{"formula": "bare Si(100), with buckled dimers (p(2×2)) versus dried amorphous SiO2, with strained, exposed Si and 1.4 free OH per nm²", "case": "initial uptake of SiH4 with no inhibitor, P_prec = 10 Pa", "xc": "transition-state theory on r2SCAN+rVV10 (no better than guessing on published processes)", "remark": "this method missed its lab check on sticking probabilities; first steps on ideal surfaces, not a film's selectivity; one patch of a glass that a learned potential made; the limits are for a further step that takes 1 s or no time; the slab has a lower form; this approach missed its lab check on selectivity", "lower limit of log10 of the uptake rate on bare Si over that on dried SiO2 (400 °C)": 2.4, "lower limit of log10 of the uptake rate on bare Si over that on dried SiO2 (500 °C)": 2.1, "lower limit of log10 of the uptake rate on bare Si over that on dried SiO2 (600 °C)": 1.0, "upper limit of log10 of the uptake rate on bare Si over that on dried SiO2 (400 °C)": 4.2, "upper limit of log10 of the uptake rate on bare Si over that on dried SiO2 (500 °C)": 5.3, "upper limit of log10 of the uptake rate on bare Si over that on dried SiO2 (600 °C)": 5.4}